{"formula": "monoclinic Sn2Rb2S5", "sg": "C2/c", "xc": "r²SCAN+rVV10", "formation enthalpy [eV atom⁻¹]": -0.9}
{"formula": "orthorhombic AgCa2", "sg": "Pnma", "xc": "r²SCAN", "nearest-neighbour Ag–Ag distance [Å]": 2.84, "closest Ca–Ag contact distance [Å]": 3.08}
{"formula": "tetragonal HfSc2Si2", "sg": "P4/mbm", "xc": "r²SCAN", "elastic constant C11 [GPa]": 242, "elastic constant C12 [GPa]": 52.3, "elastic constant C13 [GPa]": 73.1, "elastic constant C33 [GPa]": 124, "elastic constant C44 [GPa]": 90.4, "elastic constant C66 [GPa]": 63.7}
{"formula": "orthorhombic Bi4In3Mg4", "sg": "Immm", "xc": "r²SCAN+rVV10", "R at λ = 450 nm [%]": 62, "R at λ = 550 nm [%]": 60, "R at λ = 633 nm [%]": 61, "R at λ = 650 nm [%]": 60}
{"formula": "tetragonal ZrSrNa2F8", "sg": "I-4", "xc": "r²SCAN", "number of 4d electrons per zirconium atom in filled states": 1.4, "normalized first moment of the occupied Zr 4d projected density of states about the VBM [eV]": -2.59, "number of 2p electrons per fluorine atom in filled states": 5.7, "normalized first moment of the occupied F 2p projected density of states about the VBM [eV]": -1.28}
{"formula": "orthorhombic VNa5O4F2", "sg": "Amm2", "xc": "r²SCAN", "EFG Vzz (V) [×10²¹ V/m²]": -1.37, "V quadrupolar asymmetry parameter ηQ": 0.29, "magnitude of the V quadrupole coupling constant [MHz]": 1.72, "highest NQR transition frequency for V [MHz]": 0.366, "EFG Vzz (F) [×10²¹ V/m²]": -1.44, "F quadrupolar asymmetry parameter ηQ": 0.23}
{"formula": "Ba2In3Sn2", "sg": "C2/m", "xc": "r²SCAN", "formation enthalpy [eV atom⁻¹]": -0.6}
{"formula": "tetragonal Sc10C3Bi4", "sg": "I4/mmm", "xc": "r²SCAN", "remark": "metallic, and in good metals electrons carry most of the heat", "B/G": 1.64, "longitudinal sound velocity vL [km/s]": 4.96, "shear sound velocity [km/s]": 2.88, "average sound velocity [km/s]": 3.19, "ΘD [K]": 349, "κph,min [W/(m·K)]": 0.80}
{"formula": "monoclinic Ca2Si9B36C", "sg": "Cm", "xc": "r²SCAN", "elastic constant C44 [GPa]": 132, "elastic constant C55 [GPa]": 137, "elastic constant C66 [GPa]": 87.6, "elastic constant C15 [GPa]": -1.2, "elastic constant C25 [GPa]": 10.2, "elastic constant C35 [GPa]": 13.3}
{"formula": "Mg5PdAl", "sg": "P4/mmm", "xc": "r²SCAN", "energy width ΔE of the hyperbolic window [eV]": 0.00, "mean interband ε″ (800–2500 nm)": 40}
{"formula": "monoclinic KTiCO7P", "sg": "P2_1", "xc": "r²SCAN shifted to the HSE06 gap", "refractive index n along [010] at λ = 589 nm": 1.69, "refractive index at 589 nm in a direction 17° from the a axis": 1.71, "589 nm refractive index for polarization 25° off the c-axis": 1.82}
{"formula": "BaSrSn2Sb", "sg": "Imm2", "xc": "r²SCAN+rVV10", "number of 5p electrons per barium atom in filled states": 6.0, "centre of gravity of the occupied Ba 5p states with respect to the Fermi energy [eV]": -13.90, "number of 5s electrons per tin atom in filled states": 1.5, "centre of gravity of the occupied Sn 5s states with respect to the Fermi energy [eV]": -7.46, "number of 5p electrons per tin atom in filled states": 3.2, "centre of gravity of the occupied Sn 5p states with respect to the Fermi energy [eV]": -2.42}
{"formula": "CoRh2Pt8", "sg": "C2/m", "xc": "r²SCAN", "⟨q_Bader⟩(Co) [e]": 0.78, "⟨q_Bader⟩(Rh) [e]": 0.24, "⟨q_Bader⟩(Pt) [e]": -0.16}
{"formula": "(NO2)PF6", "sg": "Cmmm", "xc": "r²SCAN+rVV10", "a-axis hole mass mh,a [m_0]": 8.6, "m*h,b [m_0]": 12, "mh* along c [m_0]": 40}
{"formula": "monoclinic InTlK2I4", "sg": "P2/m", "xc": "r²SCAN+rVV10", "effective mass of electrons along the crystallographic b axis [m_0]": 0.34, "a-axis electron effective mass [m_0]": 0.34, "effective mass of electrons along the ab-plane normal [m_0]": 1.2}
{"formula": "orthorhombic MgNiSnO9P2", "sg": "Pnma", "xc": "r²SCAN+U", "net magnetization [T]": 0.14}